r²SCAN gives AlB3N4 [Imm2] (at 2 GPa) a computed bandgap energy of 2.81 eV.
GFN1-xTB (tight binding) predicts that AgCu2Br3 [I-4m2] has a mean atomic volume of 26.7 Å^3/atom.
PBEsol predicts that CsCl-type ScAg has a D(E) averaged from about 0.2 eV below to about 0.2 eV above E_F of 0.841 states/eV per atom, a mean Fermi speed of 4.430 10⁵ m/s, a shear modulus (VRH average) of 30.72 GPa, an aggregate Young's modulus Y (VRH) of 82.94 GPa, a stiffness matrix element C11 of 113.0 GPa and a stiffness matrix element C12 of 81.88 GPa.
r²SCAN gives HfTi2TaO8 [Pm] an average distance from the Ta site to its 6 nearest neighbors of 2.000 Å.